First-principles data

C18H12CrN3O2 (space group P-1) by DFT-HSE06 => computed least direct gap 2.59 eV
K2BaSnTe4 (space group I-42m) by r2SCAN+rVV10 => nearest neighbours (Sn–Te) 2.79 Å, nearest neighbours (Ba–Te) 3.44 Å, nearest neighbours (K–Te) 3.44 Å
CaPd3Sb (space group Imma) by DFT-r2SCAN => energy of formation -0.64 eV per atom
Sc5Hf3 (space group Pmm2) by DFT-r2SCAN => net moment 0.01 μB per atom
MoRuZn (space group I4mm) by DFT-r2SCAN => energy of formation -0.03 eV per atom
CaAgSn2S4 (space group P2/m) by DFT-r2SCAN => unscreened plasma energy of free electrons 2.73 eV, least unscreened plasma energy over polarisations 2.43 eV, lowest plasmon 1.17 eV, width of clear window above plasmon 0.00 eV, sunlight absorbed by an opaque piece 68 %, daylight through a 10 nm film 52 %
Cs2ThBr4F2 (space group C2/m) by r2SCAN+rVV10 => mean Bader basin volume (Cs) 38.4 Å³, mean Bader basin volume (Th) 20.4 Å³, mean Bader basin volume (Br) 40.8 Å³, mean Bader basin volume (F) 19.6 Å³
NiRuRhPt (space group I-4m2) by r2SCAN with spin–orbit coupling => orbital moments (spins along b, Rh) 0.002 μB, orbital moments (spins along b, Pt) 0.005 μB
Zr3Cu2Zn3 (space group P-62m) by DFT-r2SCAN => states at the Fermi level per eV per atom of its element (Zr 4d) 1.76, states at the Fermi level per eV per atom of its element (Cu 3d) 0.28, states at the Fermi level per eV per atom of its element (Zn 3d) 0.021
Na2TlSnBr6 (space group R3) by r2SCAN+rVV10 => volume 32.2 Å³ per atom
TmH3 (space group P-3c1) by DFT-r2SCAN => mean Bader charge (Tm) 1.91 e, mean Bader charge (H) -0.64 e
Ca3GaP3 (space group Pnma) by DFT-r2SCAN => elastic constant (C11) 84.8 GPa, elastic constant (C12) 36.0 GPa, elastic constant (C13) 32.1 GPa, elastic constant (C22) 125 GPa, elastic constant (C23) 30.9 GPa, elastic constant (C33) 89.5 GPa
GeSi2O6 (space group C2/c) by DFT-r2SCAN => elastic constant (C11) 62.5 GPa, elastic constant (C12) 2.1 GPa, elastic constant (C13) 23.8 GPa, elastic constant (C22) 34.2 GPa, elastic constant (C23) 12.1 GPa, elastic constant (C33) 76.9 GPa
Ba2Sr4Bi3O2 (space group I4/mmm) by r2SCAN+rVV10 => unscreened plasma energy of free electrons 1.81 eV, least unscreened plasma energy over polarisations 0.75 eV, lowest plasmon 1.15 eV, width of clear window above plasmon 1.08 eV, sunlight absorbed by an opaque piece 73 %, daylight through a 10 nm film 76 %
Zr2MnFe3 (space group P63/mmc) by DFT-r2SCAN => permittivity at 633 nm (ε1) 1.1, permittivity at 633 nm (ε2) 29
K5U2O4F9 (space group C2/c) by DFT-HSE06 => computed band gap 5.16 eV
HfZr2NiRh2In3 (space group Amm2) by DFT-r2SCAN => absorption of a small sphere in water (400 to 700 nm) 11 μm²/μm³, absorption of a small sphere in water (700 to 1350 nm) 4.0 μm²/μm³
Rb2SiTe3 (space group C2/m) by r2SCAN+rVV10 => nearest neighbours (Si–Te) 2.46 Å, nearest neighbours (Rb–Te) 3.58 Å
Sc3PdC (space group Imma) by DFT-r2SCAN => field gradient Vzz (Pd) 6.11 ×10²¹ V/m², field gradient's asymmetry (Pd) 0.95, quadrupole coupling size (Pd) 97.6 MHz, highest NQR line (Pd) 26.0 MHz, field gradient Vzz (C) 0.09 ×10²¹ V/m², field gradient's asymmetry (C) 0.80
MgSb2Se4 (space group Cmc21) by r2SCAN+rVV10 => energy above hull 0.0 meV/atom, cohesive energy 3.23 eV/atom, density 5.14 g/cm³, formation energy with spin-orbit coupling -0.623 eV/atom
Sr2CaRuO6 (space group P21/c) by DFT-r2SCAN => electrons per atom (filled shells, Ru 4d) 5.4, band centre from the Fermi level (filled shells, Ru 4d) -4.89 eV, electrons per atom (filled shells, O 2p) 5.1, band centre from the Fermi level (filled shells, O 2p) -2.49 eV
BaGeSi3O9 (space group P-6c2) by DFT-r2SCAN => electron mass (in the ab plane) 0.64 m_e, electron mass (along c) 0.43 m_e
Tl2F5 (space group C2/c) by DFT-r2SCAN => width of hyperbolic range 0.07 eV, mean interband ε2 from 800 to 2500 nm 0.91
Pb3TeO4I2 (space group Amm2) by DFT-r2SCAN => distance to the next valence band 0.10 eV